We ran r²SCAN on an O atom (bonded to 1 In and 2 Ga; 3.51 Å from the defect) at interstitial H (charge +1; as a hydroxyl; nearest metals Ga at 2.5 Å, In at 2.6 Å, In at 2.7 Å, In at 2.9 Å and Ga at 2.9 Å) in amorphous InGaZnO4 (remark: such values missed their lab check; a learned potential made the glass; includes a lasting rearrangement of the glass; the sign means little, as η is near 1) and found that its ¹⁷O quadrupole coupling C_Q (eQV_zz/h) is -3.03 MHz and its asymmetry parameter η of the electric field gradient tensor is 0.91.